At the PBEsol level, WReS2Te2 (P-6m2) (remark: doubtful: it includes the strain energy of another functional's geometry) shows a formation enthalpy of -0.13 eV/atom.
At the PBE level, the lead magnesium sulfide PbMgS2 (I4/mcm) shows a formation enthalpy of -0.83 eV/atom.
At the PBEsol+D3(BJ) level, GaBP2 (R3m) shows a formation enthalpy of -0.11 eV/atom.
According to PBE+U, the europium zinc gallium germanide EuZn2GaGe (P4/nmm) has a formation enthalpy of -0.41 eV/atom.
At the r2SCAN level, Cs2PdBr3Cl (Amm2) shows a formation enthalpy of -1.53 eV/atom.
According to rev-vdW-DF2, the niobium vanadium silicide NbV2Si6 (C222) (remark: doubtful: it includes the strain energy of another functional's geometry) has a formation enthalpy of -0.46 eV/atom.
At the optB88-vdW level, the sodium lanthanum ruthenium oxide NaLaRu2O6 (Imm2) (remark: doubtful: it includes the strain energy of another functional's geometry) shows a formation enthalpy of -2.03 eV/atom.
According to PBEsol, ordered Ga0.5Al0.5Sb0.25As0.75 (Amm2) has a formation enthalpy of -0.28 eV/atom.
According to PBEsol, the rubidium indium selenide RbIn3Se2 (P6/mmm) has a formation enthalpy of -0.33 eV/atom.
According to SevenNet-l3i5 (machine-learned potential), CsBe2BO3F2 (R32) has a formation enthalpy of -2.87 eV/atom.
At the PBE level, ordered Ta0.75Nb0.25P (Pmm2) shows a formation enthalpy of -0.98 eV/atom.
According to SevenNet-0 (machine-learned potential), the lead aluminum tantalum oxide Pb2AlTaO6 (P4/mmm) (remark: doubtful: it includes the strain energy of another functional's geometry) has a formation enthalpy of -2.22 eV/atom.